r²SCAN+rVV10 predicts that C12H12ClNO3 [P-1] has a ΔHf of -0.26 eV per atom.
r²SCAN shifted to the HSE06 gap predicts that AcB2O4Br [P-1] has a direct absorption onset at α = 1 μm⁻¹ of 6.19 eV, a theoretical absorption onset relative to the band gap of 0.29 eV, a direct absorption onset at α = 10 μm⁻¹ of 6.89 eV, a linear absorption coefficient (direct transitions, 589 nm) of 0.00 per μm and a maximum theoretical PV efficiency for a 0.5-micrometer-thick absorber (direct absorption only) of 0.0 %.
DFT (r2SCAN) predicts that Mg2Pd3Sn [Cmmm] has a Fermi-level density of states g(EF) in the presence of SOC of 0.34 per eV per atom.
DFT (r2SCAN) gives Y2FeIr4B4 [Fmmm] a real part of the dielectric function at 633 nm of 7.0 and an ε″(633 nm) of 25.
DFT (r2SCAN) gives K2Te2O7 [Imma] a nearest-neighbour bond length d(Te–O) of 1.80 Å and a nearest-neighbour bond length d(K–O) of 2.52 Å.
DFT (r2SCAN) gives HfNb2Mo8 [C2/m] an imaginary dielectric function ε2 (interband only) at 0.5 eV of 102, an imaginary dielectric function ε2 (interband only) at 0.75 eV of 46, an imaginary dielectric function ε2 (interband only) at 1 eV of 43, an imaginary dielectric function ε2 (interband only) at 1.25 eV of 37, an imaginary dielectric function ε2 (interband only) at 1.5 eV of 32 and an imaginary dielectric function ε2 (interband only) at 2 eV of 28.
DFT (r2SCAN) gives SrMg2CrN4 [Pmn21] an elastic tensor component C11 of 184 GPa, an elastic tensor component C12 of 114 GPa, an elastic tensor component C13 of 94.3 GPa, an elastic tensor component C22 of 138 GPa, an elastic tensor component C23 of 50.0 GPa and an elastic tensor component C33 of 206 GPa.
DFT (r2SCAN) predicts that NbVW6 [P4/mmm] has a Nb 4d PDOS at EF (states/eV/Nb atom) of 0.26, a V 3d PDOS at EF (states/eV/V atom) of 0.42 and a W 5d PDOS at EF (states/eV/W atom) of 0.29.
r²SCAN+rVV10 predicts that CsAcMnTe3 [P21/m] has a ΔHf of -1.36 eV per atom.
DFT (r2SCAN) predicts that bertrandite (Be4Si2O7(OH)2) has an electron density-of-states effective mass of 0.53 m_e, a NC (300 K) of 9.6e+18 cm⁻³, an energy of the next conduction band above the lowest one of 2.01 eV, a hole eff. mass of 4.4 m_e, a hole DOS mass mdh of 10 m_e and a NV (300 K) of 7.9e+20 cm⁻³.
r²SCAN + SOC gives TlAc2PaS6 [R3] a VB spin splitting of 19 meV and an energy separation of the spin-split conduction bands of 66 meV.
r²SCAN+U predicts that NaSrVF6 [P312] has an on-site magnetic moment m_V of 1.55 μ_B.
r²SCAN+rVV10 predicts that BaAgAsS3 [C2/m] has a mean atoms-in-molecules (AIM) charge on Ag of 0.40 e, a mean atoms-in-molecules (AIM) charge on Ba of 1.52 e, a mean atoms-in-molecules (AIM) charge on As of 0.75 e and a mean atoms-in-molecules (AIM) charge on S of -0.89 e.
DFT (r2SCAN) gives PdTeO4 [Pbcn] a mean atoms-in-molecules (AIM) charge on Pd of 1.21 e, a mean atoms-in-molecules (AIM) charge on Te of 3.31 e and a mean atoms-in-molecules (AIM) charge on O of -1.13 e.
DFT (r2SCAN) predicts that Fe4CoGe2 [R-3m] has a theoretical band-gap energy of 0.00 eV.
r²SCAN+rVV10 gives V2SiTe4 [P2_1/c] a ΔHf of -0.41 eV per atom.
DFT (r2SCAN) predicts that La8Mg2Al [C2/m] has a density of states at the Fermi level of 1.03 per eV per atom.
DFT (r2SCAN) predicts that TcO(SO4) [C2/c] has a net magnetization of 0.00 Bohr magnetons per atom.
DFT (r2SCAN) gives Sc4Zr3TaN8 [R-3m] a Vzz(Zr) of -0.96 ×10²¹ V/m², a Zr quadrupolar asymmetry parameter ηQ of 0.19, an abs(CQ) for Zr of 4.07 MHz, a highest pure quadrupole resonance frequency of zirconium of 1.21 MHz, a Vzz(Ta) of -2.55 ×10²¹ V/m² and a Ta quadrupolar asymmetry parameter ηQ of 0.00.
hybrid DFT (HSE06) predicts that InCrWO6 [P-31c] has a theoretical band-gap energy of 3.15 eV.
r²SCAN+U gives ZnNiVO4 [Imma] a mean atomic volume of 10.4 Å³ per atom.
DFT (r2SCAN) predicts that Y2PdSn3 [Cm] has a resistivity–mean free path product along the worst axis of 27.4 ×10⁻¹⁶ Ω m².
DFT (r2SCAN) gives Ca2Ru2Zn15 [R-3m] a net magnetization of 0.00 Bohr magnetons per atom.
DFT (r2SCAN) predicts that BaZnIn2Ge [Imm2] has a nearest-neighbour bond length d(In–Ge) of 2.71 Å, a nearest-neighbour bond length d(Zn–In) of 2.81 Å and a nearest-neighbour bond length d(Ba–Ge) of 3.63 Å.